We ran r2SCAN on wurtzite GaN doped with 33.3% Gd on the cation sites (uniform switching path through layered-hexagonal, (0001) film, ε_biax = 0%, one quasirandom Ga32Gd16N48 cell) and found that its spontaneous polarisation along c, taken as half the switched charge is 107.3 μC/cm².
When gold (100) surface, bare before adsorption, with 5.9 × 10¹⁴ F atoms/cm² adsorbed (cell area 1.34 nm²) is calculated with rev-vdW-DF2//r2SCAN+rVV10 (remark: r2SCAN+rVV10 missed its lab check on level shifts), the Φ is 7.18 eV and the modification-induced work function change, ΔΦ is 1.87 eV.
When an ordered monolayer of the thiol C7H8S (R-SH → RS* + ½ H2, R = benzyl) on adsorbate-free Ir(111) surface (Γ = 3.93 molecules nm⁻², 2/cell) is calculated with rev-vdW-DF2 (remark: this kind of calculation missed its lab check; such changes were mostly too negative), the work function shift relative to the uncoated surface is -1.90 eV.
When an N atom (bonded to 2 C and Si) of intact adsorbed SiH2(NEt2)2 on Ru(0001), with a quarter layer of O in hcp hollows (2×2) (coverage 0.57 per nm²) is calculated with RPBE ΔSCF on r2SCAN+rVV10 geometries (remark: not checked against measurements; partly dissociated, with a bond stretched by over 18%; at best metastable, as a reacted form is lower; a bond of the surface opens), the core-level N 1s binding-energy shift (relative to N bonded to 2 C and Si in gaseous SiH2(NEt2)2, after adding the adsorbate-free surface's work function) is -0.31 eV.
We ran HSE06-D3(BJ) on r2SCAN+rVV10 geometries on one C atom on free-standing pristine monolayer 1H-MoS2 (remark: r2SCAN+rVV10 missed the one such barrier measured; bonds of the sheet break open; partly strain, at r2SCAN+rVV10's lattice constant) and found that its saddle-point energy for passage through the sheet relative to the isolated atom is -1.72 eV.
When RhCl3(ads) → RhCl2(ads) + Cl(ads) on Rh(111) at a NH precoverage of 7.9 nm⁻² (A = 1.01 nm²) is calculated with harmonic transition-state theory on rev-vdW-DF2 (remark: this method missed its lab check on clean surfaces' barriers; the layer rearranges into a higher form than its reference, and a lower one may exist; may be too fast, as any rise to the separated fragments isn't counted), the log10 k_fwd (s⁻¹) at 200 °C is 9.5, the log10 k_fwd (s⁻¹) at 300 °C is 10.1, the log10 k_fwd (s⁻¹) at 400 °C is 10.5 and the log10 of the reactive sticking coefficient at 300 °C, neglecting site blocking by the layer is 0.0.
We ran r2SCAN+rVV10 on the band of the O-H stretch of weakly hydrogen-bonded OH bonded to Si (the lower in wavenumber of 2 such; 2 modes per cell) at the reacting site before the step O-H* + SiMe2(NMe2)2 → O-SiMe2(NMe2)* + HNMe2 on α-cristobalite SiO2(101) with 4.9 single silanols per nm² (1.6 nm² cell) and found that its bond length averaged over the stretching bonds is 0.968 angstrom, its interatomic force constant along the bond axis, from the Cartesian Hessian is 47.1 eV/Å² and its H···O hydrogen-bond length is 2.30 angstrom.
We ran r2SCAN on an In atom (neighbours O at 2.05, 2.22, 2.22, 2.23 and 2.60 Å; H at 1.88 Å; nearest metal In at 3.18 Å; 1.88 Å from the defect) at an O vacancy holding one H (charge +1; as H on metal; the missing O was bonded to 3 In and 1 Zn; nearest metals In at 2.1 Å, In at 2.2 Å, In at 2.5 Å, Zn at 2.7 Å and In at 3.6 Å) in amorphous In-Zn-O with In:Zn = 2:1 (remark: not checked against measurements; a learned potential made the glass; includes a lasting rearrangement of the glass; without the cell's charged background, about 0.2 eV higher per unit of positive charge; with the core hole its sign may differ) and found that its initial-state chemical shift of the In 1s binding energy from its mean in the defect-free film is 0.37 eV and its initial-state In 1s core-level binding energy shift relative to the same atom in the defect-free structure is 0.28 eV.